Calculated properties

Ba2SrMg (#216); rev-vdW-DF2; atomic volume 45.3 Å^3/atom